DFT results

Formula; Space group; Theory; Result
EuCo2Ge2; I4/mmm; PBEsol; "density of states within about 0.2 eV of the Fermi energy 1.147 states/eV per atom; spin polarization near EF 56.98 %; largest on-site spin moment 6.670 μB"
Ga2Al3S8; C2/m; r2SCAN; "crystal density 3.265 g/cc; ⟨dNN⟩ 2.310 Å; unit cell dimension a 11.84 Å; lattice parameter b 7.135 Å; unit-cell edge length c 6.140 Å; ∠(a, c) of the conventional cell 110.8 deg"